Simulation summary

amorphous InGaZnO4 (cooled at 3 K/ps), O atom (bonded to 1 Ga and 3 Zn; 3.48 Å from the defect) at an O vacancy holding one H (charge +1; as H on metal; the missing O was bonded to 3 In and 1 Zn; nearest metals Zn at 2.0 Å, In at 2.0 Å, In at 2.7 Å, In at 3.1 Å and Ga at 3.3 Å) by HSE06 on r2SCAN geometries (remark: such values missed their lab check; a learned potential made the glass) -> ¹⁷O quadrupole coupling constant (C_Q) 3.34 MHz
decomposition of *CNH2 to *NH2 and *C over CsCl-type RuSi(110) with mixed Ru/Si termination by harmonic transition-state theory on optB88-vdW//rev-vdW-DF2 (remark: the same calculation in rev-vdW-DF2 missed its lab check on barriers; the surface itself rearranges; a lower minimum than the products' lies just after the saddle) -> log10 kb (s⁻¹ per site, unit coverages) at 300 °C 5.7
alpha-quartz SiO2, B_Si–Va_O complex, charge 0, spin 1/2, about C1 symmetry, nucleus: Si with 3 O at 1.62 to 1.63 Å, with the most spin by r2SCAN on HSE06 geometries (remark: the isotropic part lacks core polarization) -> Fermi-contact hyperfine coupling a for silicon-29 -1169 MHz, axial spin-dipolar term b of the ²⁹Si A-tensor (A∥ = a_iso + 2b) -56.9 MHz
amorphous In-Ga oxide (In:Ga = 1:1), H atom (no metal; nearest O at 2.08 and 2.45 Å; H at 0.760 Å) at an O vacancy holding two H (charge +1; as H2; the missing O was bonded to 1 In and 2 Ga; nearest metals Ga at 1.8 Å, In at 2.1 Å, Ga at 3.0 Å, Ga at 3.0 Å and Ga at 3.2 Å) by HSE06 on r2SCAN geometries (remark: a learned potential made the glass; it may ionize in a larger cell; this form is never the stable one in HSE06) -> s-orbital spin population in the atom's PAW sphere 0.018 electrons
La-substituted polar orthorhombic ZrO2 with La on 12.5% of cation sites and 3.12% of the O sites vacant to compensate it, σ = 0, single SQS configuration, Zr28La4O62 by HSE06 (remark: the polar phase is strongly distorted) -> ⟨ε^S⟩, static relative permittivity 29.7, εaa(0) at fixed strain, a being the long axis 23.5, static dielectric tensor component ε22 at constant strain 30.7, static relative permittivity εr along the polar c-axis at constant strain 34.9
Si dangling bond (backed by two Si and one O) with added F near the interface of HfO2/SiO2 on Si(001), at a depth of 0.6 Å in Si, measured from interface 1 between its upper (001) face and SiO2 by HISS (remark: one site in one model; the site was built around H, so may be tight; a lower structure may be missing; not checked against measurements) -> binding energy with respect to atomic F (positive = exothermic binding), q = 0 → 0 6.09 eV, dissociation energy to release a free F atom with the Fermi level at the VBM of Si (positive if bound) 5.59 eV, binding energy Eb with respect to a free F atom (EF at Si mid-gap, Eb > 0 if bound) 6.09 eV, BE relative to gas-phase atomic F (EC − EF = 0 in Si, positive = favorable binding) 6.09 eV
monolayer h-BN, reaction MoCl5 → MoCl4* + Cl* (dissociative adsorption), 1.35 nm² supercell by HSE06-D3(BJ)//r2SCAN+rVV10 (remark: not checked against measurements) -> energy of adsorption of the unreacted species (exothermic taken as negative) -0.68 eV
SiCl3OCH(CH2N(CH3)2)(CH3) adsorbed at the δ-Ni2Si(100) facet terminated by nickel atoms (cell edges ordered b < a < c) by optB88-vdW//rev-vdW-DF2 (remark: the same calculation in rev-vdW-DF2 missed its lab check on binding energies) -> adsorption free energy in the harmonic approximation at 200 °C and 10 Pa -0.39 eV, adsorption free energy in the harmonic approximation at 300 °C and 10 Pa -0.10 eV, adsorption free energy in the harmonic approximation at 400 °C and 10 Pa 0.20 eV
substitutional Si on Ti sites at the (113) twin boundary of C54-TiSi2, one antisite atom per 0.72 nm², with a the shortest axis and c the longest by RPBE (remark: not checked against measurements; the fracture surfaces are metastable) -> antisite-induced change in the ideal work of separation, per antisite atom, in the Rice-Wang model (negative if cohesion is weakened), antisite atom at the lowest-energy site on either fracture surface -1.64 eV
reaction Cu(C2H5)* + H* → Cu* + C2H6* on Cu(111) by rev-vdW-DF2 (remark: this method puts whole depositions too far uphill) -> energy change of the surface reaction, each species adsorbed on its own -0.58 eV
Zr2Al2O7 in the amorphous state, reaction Zr-O + HF → Zr-F + H-O of one molecule with one Zr-O bond, at one 2.22 Å bond picked for a low product, with the attacked Zr bonded to 7 O, and the leaving O to 3 Zr at angles of 87° and 104° to the bond, before the molecule comes by r2SCAN+rVV10 (remark: a learned potential made the glass) -> Bader charge on Zr at the site of attack 2.69 e, partial charge (Bader) on the leaving O -1.28 e
S-substituted monoclinic HfO2(-111) (10.7 O/nm² replaced, initially bare surface), 1.31 nm² surface cell by r2SCAN+rVV10 (remark: a rebuilt layer, which a real surface needn't reach) -> mean Bader charge of added S bonded to 3 Hf -1.12 e, mean bonded S-Hf interatomic distance, added S attached to 3 Hf 2.558 Å
the gas-phase dissociation HfI4 → HfI3 + I by r2SCAN-D4//ωB97X-D3(BJ) (remark: not checked against measurements) -> bond dissociation energy at 0 K 3.70 eV
a free-standing (111) film of 5 cation layers cut from non-polar orthorhombic (Pbcn) ZrO2, indexed on a 5.0 × 5.6 × 5.2 Å cell, with 2 H2O taken up on each face per 48 Å² cell by r2SCAN on r2SCAN+rVV10 geometries (remark: not checked against measurements; the Pbcn crystal isn't quite a minimum; it may have no barrier to the lower form; only metastable) -> E − E_ref (ref.: bulk monoclinic P21/c with isolated H2O at 0 K) 194.9 meV per cation
the aqueous cleavage of the Ge-O bond of Ge(OGeH3)(OH)2-OGeH3 (a cluster model of GeO2) by water, 3 further explicit waters, in pure water, associative path by ωB97M-V/SMD//B3LYP-D4 (remark: this method missed its lab check) -> Gibbs free energy of activation ΔG‡ at 25 °C for the greatest climb from the reactants or any previously reached minimum 66.2 kJ/mol, log10 k (Eyring, per bond, k in s⁻¹, 25 °C, pure water) 1.2
amorphous In-Ga-Zn oxide (In:Ga:Zn = 2:1:1), In atom (bonded to 6 O; to 5 O without the defect; 3.74 Å from the defect) at interstitial H (charge -1; as H on metal; nearest metals Zn at 1.7 Å, In at 1.9 Å, In at 2.6 Å, Zn at 2.7 Å and In at 3.0 Å) by LAK on r2SCAN geometries (remark: such values missed their lab check, which had only other elements; a learned potential made the glass; usually not the lowest form at this charge) -> C_Q (e²qQ/h) of ¹¹⁵In -206 MHz
a single Rh adatom on Rh(111) with Sn in a quarter of its top layer by PBEsol (remark: the added element's arrangement is assumed) -> shortest distance to an Rh atom at the transition state of the lowest-barrier hop 2.36 Å, perpendicular height at the transition state for the most favourable hop, referenced to the clean surface's highest atom 1.63 Å, Bader charge at the saddle point of the lowest-barrier hop -0.15 e, absolute Hirshfeld spin moment of the adatom at the saddle point of the easiest hop 0.00 μ_B
4H-SiC (space group P6_3mc), point defect Ti_i, μ_tot(q = +1) = 3 μB, μ_tot(q = 0) = 2 μB by HSE06 + one-dimensional multiphonon theory (remark: the spin is unsure; from an extrapolated curve; such values missed their lab check badly, and real capture can be far faster) -> direct non-radiative multiphonon capture cross-section for electrons at room temperature, defect initially in charge state +1 1.3e-14 cm², direct non-radiative multiphonon capture cross-section for electrons at 150 K, defect initially in charge state +1 2.6e-14 cm², direct non-radiative multiphonon capture cross-section for electrons at 450 K, defect initially in charge state +1 9.2e-15 cm², electron capture coefficient Cn at room temperature by direct multiphonon capture, initial charge state +1 2.6e-07 cm³/s, activation energy of the electron capture cross-section near 300 K, charge state +1 -0.02 eV
dissociative (e,2e) reaction of gas-phase C2F3I leading to neutral C2F3 and the I⁺ ion, parent molecule: trifluoroiodoethylene by PBE0-D3(BJ)//ωB97X-D3(BJ) -> thermodynamic threshold (T = 0 K) 13.23 eV
amorphous In-Ga-Zn oxide (In:Ga:Zn = 1:1:2), hydroxyl's O at interstitial H (charge -1; with two electrons trapped on metals) by HSE06 ΔSCF on r2SCAN geometries (remark: a learned potential made the glass; some sites may ionize in a larger cell; some sites aren't minima in HSE06; most sites include a lasting rearrangement of the glass; most sites are probably less stable than at charge +1) -> 1σ of the O 1s CLS (N = 21 sites) 0.44 eV
pristine ruthenium (0001) substrate, Cl atom (in Cl3Mo; bonded to Mo, and to Ru of the surface; Cl-Mo 2.48 Å, Cl-surface Ru 2.52 Å) of the adsorbed product of the step MoCl4* → MoCl3* + Cl* (earlier: MoCl5 dissociates at its bond to Cl), adsorbed at a surface density of 0.99 × 10¹⁴ per cm² by r2SCAN+rVV10 (remark: the product may have lower forms) -> vertical distance above the highest heavy atom of the adsorbate-free surface 2.5 Å
gas-phase reaction SeH(NHtBu) → SeH + NHtBu by a collision-limit estimate on CCSD(T)//PBE0-D3(BJ) (remark: not checked against measurements) -> upper bound on log10(k∞/s⁻¹) at 200 °C -6.3, upper bound on log10(k∞/s⁻¹) at 300 °C -2.1, upper bound on log10(k∞/s⁻¹) at 400 °C 0.9
gas-phase dissociative ionization e⁻ + Si(NMe2)(OMe)2 → Si(OMe)2⁺ + NMe2 + 2 e⁻ by r2SCAN-D4//ωB97X-D3(BJ) (remark: not checked against measurements) -> thermodynamic threshold (T = 0 K) 10.27 eV
substitutional Cl on the O site in amorphous Ga-Zn-O (Ga:Zn = 1:2), O site with bonds to Ga (1.83, 1.85 Å) and Zn (1.99 Å) before defect formation, εF at the CBM, μ = ½E(Cl2) and ½E(O2) by r2SCAN (remark: a learned potential made the glass; not checked against measurements; one site in one model; includes a lasting rearrangement of the glass) -> formation energy in charge state +1 1.88 eV